When ZrTiCo2 in Fm-3m is calculated with DFT-r2SCAN, the compression modulus is 142 GPa.

We ran DFT-r2SCAN on intermetallic Y$_2$GaSn (20$\bar{1}$) in P2$_1$/m, no. 11 and found that its E$_{vac}$ − E$_F$ is 3.35 eV.

We ran diffusion Monte Carlo on cohesion (with LDA's fixed nodes) on AlAsO4 in I-4 and found that its E$_{coh}$ (DMC) is 5.22 eV per atom.

When Ta5Sn in Cmmm is calculated with DFT-r2SCAN, the enthalpy of formation is -0.04 eV per atom.

We ran r2SCAN+rVV10 on CdI2-type MgI2 in P-3m1 and found that its compression modulus is 18 GPa.

When CdO$_6$PdTe in P$\bar{3}$1c, no. 163 is calculated with r2SCAN+rVV10, the theoretical density is 6.66 g/cm³, the decomposition energy ΔE$_d$ (compound minus competing phases) is -47 meV atom⁻¹ and the E$_{coh}$ per atom is 3.87 eV per atom.

When ordered Mg$_{0.5}$Hg$_{0.5}$S in Pmn2$_1$, no. 31 is calculated with AMSET (on r2SCAN's bands), the μ$_e$ in the photovoltaic cell is 97.0 cm² V⁻¹ s⁻¹ and the hole mobility in the cell is 11.9 cm² V⁻¹ s⁻¹.

We ran DFT-r2SCAN on intermetallic BaNiSn$_3$ in I4mm, no. 107 and found that its compression modulus is 62 GPa.